First-principles data

- Ca2B2O5 [P21/c]: r²SCAN B/G ratio 2.27, speed of sound (longitudinal) 7.21 km/s, transverse wave speed c_T 3.80 km/s, mean acoustic wave velocity 4.25 km/s, Debye temperature 552 K, lower limit of lattice thermal conductivity 1.6 W m-1 K-1
- Ga2NiYb [No. 63]: r²SCAN (remark: metallic, and in good metals electrons carry most of the heat) B/G ratio 2.05, speed of sound (longitudinal) 3.85 km/s, transverse wave speed c_T 2.09 km/s, mean acoustic wave velocity 2.33 km/s, Debye temperature 269 K, lower limit of lattice thermal conductivity 0.67 W m-1 K-1